Computed values

Formula & Symmetry & Case & Method & Result \\
\hline
SiTi & Cmmm & - & DFT-PBE & mean density of states in a window of roughly ±0.2 eV centred on EF 0.581 states/eV per atom \\
N4NbTiV2 & P3m1 & - & DFT-PBEsol & mean density of states in a window of roughly ±0.2 eV centred on EF 0.458 states/eV per atom \\
Si2TiV & Pmmm & strained +3.6% in shear between [100] and [010] & DFT (LDA) & mean density of states in a window of roughly ±0.2 eV centred on EF 0.678 states/eV per atom; average Fermi velocity 3.883 10⁵ m/s; strain energy per atom 10.05 meV per atom; τ_shear 6.877 GPa \\
ReSSe & P-3m1 & - & DFT-PBE & mean density of states in a window of roughly ±0.2 eV centred on EF 0.635 states/eV per atom \\
AlSb & Cmcm & - & DFT-r2SCAN & mean density of states in a window of roughly ±0.2 eV centred on EF 0.380 states/eV per atom; average Fermi velocity 7.571 10⁵ m/s; E − EZB 269.0 meV per atom \\
HfVSe2Te2 & - & sheet, on the lattice of HfTaSe2Te2 & DFT-PBEsol & mean density of states in a window of roughly ±0.2 eV centred on EF 0.515 states/eV per atom; spin polarization ratio near the Fermi energy 67.34 %; max. atomic spin moment ms 1.327 μB \\
L12 Pd3Sc & Pm-3m & - & DFT-r2SCAN & mean density of states in a window of roughly ±0.2 eV centred on EF 0.576 states/eV per atom; average Fermi velocity 4.102 10⁵ m/s; G_VRH 65.87 GPa; Young's modulus (Voigt–Reuss–Hill average) 173.8 GPa; single-crystal elastic constant C11 216.7 GPa; single-crystal elastic constant C12 132.4 GPa \\
Ba2HfNbO6 & P4/mmm & - & DFT-PBE & mean density of states in a window of roughly ±0.2 eV centred on EF 0.249 states/eV per atom \\
rock-salt YSb & Fm-3m & - & DFT-PBE & mean density of states in a window of roughly ±0.2 eV centred on EF 0.145 states/eV per atom; orientationally averaged unscreened plasma frequency 2.485 eV; ρ × λ (directional average) 57.55 10⁻¹⁶ Ω m² \\
AgAuZn2 & Fm-3m & - & DFT-r2SCAN & mean density of states in a window of roughly ±0.2 eV centred on EF 0.227 states/eV per atom; average Fermi velocity 14.88 10⁵ m/s; G_VRH 26.30 GPa; Young's modulus (Voigt–Reuss–Hill average) 73.69 GPa; single-crystal elastic constant C11 132.3 GPa; single-crystal elastic constant C12 119.4 GPa \\
Sn3TeSe5 & P3m1 & - & r²SCAN+rVV10 & mean density of states in a window of roughly ±0.2 eV centred on EF 0.146 states/eV per atom \\
BC8 Sn & - & - & DFT-PBE & mean density of states in a window of roughly ±0.2 eV centred on EF 0.306 states/eV per atom \\
Cr2Tl & I4/mmm & (001)-plane biaxial strain: +1.5% & DFT-r2SCAN & mean density of states in a window of roughly ±0.2 eV centred on EF 0.833 states/eV per atom; average Fermi velocity 3.357 10⁵ m/s; strain energy per atom 4.789 meV per atom; direction-averaged in-plane stress σip (positive for tension) 3.365 GPa \\
Al2As3Ga3N2 & R3m & - & PBE+D3(BJ) & mean density of states in a window of roughly ±0.2 eV centred on EF 0.068 states/eV per atom \\
OPd & F-43m & - & DFT-PBE & mean density of states in a window of roughly ±0.2 eV centred on EF 1.716 states/eV per atom; average Fermi velocity 2.844 10⁵ m/s \\
PtNi2Si6 & P-3m1 & - & DFT-PBE & mean density of states in a window of roughly ±0.2 eV centred on EF 0.309 states/eV per atom \\